Computed values

Pt2Cu, (001) film, ~11 Å thick | PBEsol | mean density of states in a window of roughly ±0.2 eV centred on E_F: 1.443 states/eV per atom
(1 1 0)-oriented V4Mo5 surface in C2/m, 7.4 Å thick film | r²SCAN | mean density of states in a window of roughly ±0.2 eV centred on E_F: 0.905 states/eV per atom
(0 0 1)-oriented NiZnAs surface in P4/nmm, 11.0 Å thick film | LDA | mean density of states in a window of roughly ±0.2 eV centred on E_F: 0.592 states/eV per atom
(1 0 0)-oriented TaNb2Mo3 surface in Cmm2, 9.6 Å thick film | PBEsol | mean density of states in a window of roughly ±0.2 eV centred on E_F: 1.123 states/eV per atom
Ta2Nb2CN3 in P-3m1, (11-20) surface, 6.1 Å film | optB88-vdW | mean density of states in a window of roughly ±0.2 eV centred on E_F: 0.616 states/eV per atom
(1 0 0)-oriented titanium monosilicide surface in Cmmm, 5.4 Å thick film | r2SCAN+rVV10 | mean density of states in a window of roughly ±0.2 eV centred on E_F: 0.767 states/eV per atom
InSn2 in I4/mmm, (001) surface, 14.7 Å film | PBEsol (remark: doubtful) | mean density of states in a window of roughly ±0.2 eV centred on E_F: 0.623 states/eV per atom
(1 1 0)-oriented V2Ru2Ga surface in Cmcm, 11.9 Å thick film | OFR2 | mean density of states in a window of roughly ±0.2 eV centred on E_F: 0.702 states/eV per atom
(1 1 0)-oriented ScAuZnIn surface in F-43m, 7.0 Å thick film | optB88-vdW (remark: doubtful) | mean density of states in a window of roughly ±0.2 eV centred on E_F: 0.665 states/eV per atom
(1 1 0)-oriented MgPd2Ga surface in Fm-3m, 8.7 Å thick film | r2SCAN-L | mean density of states in a window of roughly ±0.2 eV centred on E_F: 0.431 states/eV per atom
RhSn4 in I41/acd, (001) surface, 11.6 Å film | HSE06 | mean density of states in a window of roughly ±0.2 eV centred on E_F: 0.370 states/eV per atom
NbRh, (101) film, ~11 Å thick | HSEsol | mean density of states in a window of roughly ±0.2 eV centred on E_F: 0.513 states/eV per atom